Simulation summary

compound & symmetry & method & formation energy [eV per atom] \\
\hline
SrCrF$_{4}$ & I4/mcm, No. 140 & DFT (r2SCAN) & -3.50 \\
FeNi2Al3 & P-3m1 & DFT (r2SCAN) & -0.52 \\